Sr4NiPtCu2P4 (No. 44), +1% biaxial strain in the (001) plane by r2SCAN+SOC (remark: doubtful) => density of states within about 0.4 eV of the Fermi level 0.305 states/eV per atom
NiAuTe (No. 216) by DFT (PBEsol) => elastic constant C44 9.92 GPa, Drude plasma energy (mean over directions) 5.418 eV, resistivity times mean free path, ρλ (mean over directions) 11.14 10⁻¹⁶ Ω m², Poisson's ratio (Hill average) 0.450, longitudinal speed of sound in a polycrystal 3.453 km/s, transverse speed of sound in a polycrystal 1.043 km/s
SrCuZnGa (No. 160) by r2SCAN meta-GGA => resistivity at 300 K 27.9 μΩ cm
PbSiCSn (No. 156) by HSE06 hybrid DFT => bulk modulus 59 GPa
Sc2Au3Ag (No. 99) by r2SCAN meta-GGA => volume 18.4 Å³ per atom
Ti2SiC (No. 123), -0.5% uniaxial strain along [100] by MS1 => volume 13.3 Å³ per atom
Zr2AgAl (No. 65) by DFT (PBEsol) => density of states within about 0.4 eV of the Fermi level 0.740 states/eV per atom
AgBSe2 (No. 122) by PET-OMAD-S (machine-learned potential) (remark: doubtful: the cell is unstable against strain in DFT) => elastic constant C11 119.4 GPa, elastic constant C12 75.53 GPa, elastic constant C13 67.38 GPa, elastic constant C33 88.21 GPa, elastic constant C44 -105.9 GPa
LiBa4CuC2O10 (I-42m) by r2SCAN0 => volume 13.9 Å³ per atom
KLiTe (P-6m2) by WC => formation energy -1.05 eV per atom
TiMo3C2P2 (No. 156) by MACE-MPA-0 (machine-learned potential) => shear modulus (Hill average) 136.9 GPa, Young's modulus (Hill average) 347.6 GPa, elastic constant C11 406.1 GPa, elastic constant C12 144.1 GPa, elastic constant C13 191.4 GPa, elastic constant C33 396.1 GPa
GeV2S4Se2 (No. 164) by rVV10 => elastic constant C13 15.89 GPa, elastic constant C33 43.48 GPa, elastic constant C44 11.46 GPa, largest spin moment on one atom 0.972 μB, Poisson's ratio (Hill average) 0.249